Simulation summary

According to r²SCAN, phosphorus in place of an ruthenium atom in amorphous Ru37Ta37N26 (sample mean, one value per site) (remark: not checked against measurements; a learned potential made the glass; only 1 site gave a value; sites were chosen for an easy hop of the host's atom) has a binding energy to a neighbouring Ru vacancy (positive if they attract) of 0.13 eV and an activation energy of the vacancy hop relative to Ru's own (barrier difference less binding) of -0.03 eV.